Computed values

Formula  Case  Functional  Remark  Reaction energy to the adsorbed products, relative to the separated reactants [eV]
a-Al₂O₃ with an OH site density of 7.2 sites/nm²  reaction WF6 → WF5* + F* at a full inhibitor layer of bis(dimethylamino)dimethylsilane (bound by SiMe2(NMe2)2 + H* → SiC4H12N* + C2H7N; 1.8 per nm²), less one molecule per cell,, 1.11 nm² supercell  HSE06-D3(BJ)//r2SCAN+rVV10  not checked against measurements; one patch of a glass that a learned potential made; other bonds change too; the slab has a lower form  -2.12